When parallel-stacked bilayer GaS halfway between the AbbA BccB and AbbA CaaC stackings (compressive normal stress of 2 GPa across the layers, letters run bottom to top, capital letters denote anions) is calculated with HSE06-D3(BJ) on r2SCAN+rVV10 geometries (remark: not checked against measurements; sensitive to the layer spacing, which this method didn't relax), the E − E(AbbA BccB), or H − H(AbbA BccB) is 32.98 meV per unit cell.

We ran HSE06 on r2SCAN geometries on an O atom (bonded to 2 Ga and 1 Zn; 3.31 Å from the defect) at an O vacancy holding two H (charge +2; as one H on metal and a hydroxyl; the missing O was bonded to 2 Ga and 1 Zn; nearest metals Ga at 1.9 Å, Ga at 2.2 Å, Zn at 2.6 Å, Ga at 3.0 Å and Ga at 3.6 Å) in amorphous mixed oxide of indium, gallium and zinc in the atomic proportions 1:4:1 (remark: such values missed their lab check; a learned potential made the glass) and found that its NQCC C_Q for ¹⁷O is 3.49 MHz.

When a lithium dopant on an aluminum site in ordered In$_{0.75}$Al$_{0.25}$As (P$\bar{4}$3m, No. 215) (atomically ordered alloy) is calculated with DD-RSH-CAM, the closest lithium–arsenic distance, charge state -2 is 2.44 angstrom and the displacement of Li from the lattice site in charge state -2 is 0.02 angstrom.

We ran r²SCAN on an N vacancy near the interface of amorphous Al2O3 on amorphous Si3N4 (3.1 Å into the amorphous Si3N4 from interface 2, at a site bonded to 3 Si, Fermi level at the VBM of amorphous Si3N4, against N2 molecules) (remark: one site in one model; not checked against measurements) and found that its ΔH$_{f}$ (q = +3) is 2.59 eV, its ΔH$_{f}$ (q = 0) is 4.21 eV and its ΔH$_{f}$ (q = -1) is 5.99 eV.